Compound & Space group & Method & Mean ε2 over 800–2500 nm (interband only, no Drude term) \\
\hline
TiV8Mo3 & P3m1 & r2SCAN & 55 \\
orthorhombic Ni3Ta & - & r2SCAN & 32 \\
YPt2Al intermetallic & No. 62 & r2SCAN & 30 \\
Sc10Sn4N3 & I4/mmm & r2SCAN & 20 \\
La3Ni3Bi intermetallic & No. 176 & r2SCAN & 27 \\
CsCl-type TlMg & - & r2SCAN & 24 \\
Pt6AuZn intermetallic & No. 123 & r2SCAN & 57 \\
Ca2Zn2Ge3 (calcium zinc germanide) & No. 63 & r2SCAN & 21 \\
AuTi4GeC2 & No. 187 & r2SCAN & 42 \\
Co2NiRh intermetallic & No. 139 & r2SCAN & 48 \\
HfNi2Al5 & I4/mmm & r2SCAN & 31 \\
Y2Ge & Cmcm & r2SCAN & 26 \\
LaNbGa intermetallic & No. 129 & r2SCAN & 32 \\
PdAu15 intermetallic & No. 187 & r2SCAN & 8.4 \\
Ti3Mn2Ir intermetallic & No. 123 & r2SCAN & 30 \\
TaCo3 intermetallic & No. 166 & r2SCAN & 31 \\
Mn2Au & I4/mmm & r2SCAN & 10 \\
BiNiTe (bismuth nickel telluride) & No. 31 & r2SCAN & 32 \\
Ca6Pd5Pt intermetallic & No. 65 & r2SCAN & 41 \\
Ni3RuAl4 & P4/mmm & r2SCAN & 27 \\
Sc2RuGa intermetallic & No. 123 & r2SCAN & 24 \\
Sc3Ru3BP2 & P-62m & r2SCAN & 19 \\
Ta2NiRh2 intermetallic & No. 36 & r2SCAN & 33 \\
ordered ScMg0.5Zn1.5 & No. 164 & r2SCAN & 27 \\